Calculated properties

crystal & space group & method & DOS within ~0.4 eV of E$_F$ [states/eV per atom] \\
\hline
Co$_9$Mg$_5$Sb$_7$ & P$\bar{6}$ & DFT (PBEsol) & 0.816 \\